DFT results

According to r²SCAN, BaMg$_{2}$Si$_{2}$ in I4/mmm, no. 139 has a share of sunlight that a flat surface absorbs of 55 %, a plasmonic quality −ε1/ε2 at 300 nm of 0.21, a reflectance at 300 nm of 52 %, a transmittance of daylight through a film 10 nm thick of 23 % and a contrast of the reflectance between polarisations at 300 nm of 21 points.
According to r²SCAN, RhIrO$_{4}$ in Pmn2$_{1}$, no. 31 has a share of sunlight that a flat surface absorbs of 62 % and a transmittance of daylight through a film 200 nm thick of 3 %.